DFT results

In3ZrF7 (indium zirconium fluoride) in P1, No. 1 by r²SCAN+rVV10 and r²SCAN (remark: signs depend on the cell's orientation) => piezoelectric polarisation per unit strain, e21 0.08 C/m2, piezoelectric polarisation per unit strain, e22 0.99 C/m2, piezoelectric polarisation per unit strain, e23 0.12 C/m2, piezoelectric polarisation per unit strain, e24 0.13 C/m2, piezoelectric polarisation per unit strain, e25 0.00 C/m2, piezoelectric polarisation per unit strain, e26 0.35 C/m2